Calculated properties

| Compound | Case | Theory | Remark | Result |
|---|---|---|---|---|
| low-cristobalite SiO<sub>2</sub>(101) carrying 4.9 single (Q³) SiOH groups per 100 Å² | reaction O-In(NMe2)2* + NH3 → O-In(NH2)(NMe2)* + HNMe2 (co-reactant's ligand exchange; following O-H* + In(NMe2)3 → O-In(NMe2)2* + HNMe2; the grafted In is bonded to one O and one OH of the surface), in-plane supercell area of 1.63 nm² | HSE06-D3(BJ)//r2SCAN+rVV10 | r2SCAN+rVV10 missed its lab check on barriers; a barrierless path may exist; a higher saddle may lie on the way; a lower path may exist; the saddle covers only a later part of the step; the starting surface has a lower form | intrinsic activation energy (adsorbed state to transition state) 0.29 eV; transition-state energy relative to the separated reactants -0.52 eV |
| F-terminated Ge(110) (one F per surface Ge atom) | etch step (*Ge)(*GeF)GeF2 + HF(g) → (*GeF)GeF3 + *GeH (HF breaking the Ge-Ge back bond; once the site has reacted with 1 F2), simulation cell of 1.36 nm² | r2SCAN+rVV10 | this method missed its lab check on barriers | barrier height ΔE‡ above the adsorbed pre-reaction complex 1.19 eV; transition-state energy relative to the separated reactants 0.72 eV; reverse activation energy 1.14 eV |
| otherwise H-covered Si(001) with a (2×1) reconstruction | reaction SiH2I2(g) → SiH2I* + I* (dissociative adsorption) at neighbouring atoms of two dimers in one row (bare Si and bare Si), A = 2.36 nm² per surface cell | r2SCAN+rVV10 | this method missed its lab check on barriers; a barrierless path may exist | ΔE‡ (from the adsorbed state) 0.02 eV; transition-state energy relative to the separated reactants -0.48 eV; reverse activation energy 2.34 eV; overall kinetic barrier (largest cumulative energy climb between any state and a later one) 0.02 eV |
| LaF<sub>3</sub> surface with (0001) orientation | ligand transfer F* + CCl4 → Cl* + CFCl3, which hands Cl to a top La atom (originally bonded to 9 F), surface area of 1.33 nm² per cell | r2SCAN+rVV10 | this method missed its lab check on barriers; a lower path may exist; other bonds change too | barrier height measured from the adsorbed state 1.68 eV; transition-state energy relative to the separated reactants 1.12 eV; reverse barrier height referenced to the adsorbed products 2.00 eV; largest cumulative energy rise from any state to a later one on the reaction and desorption pathway 1.68 eV |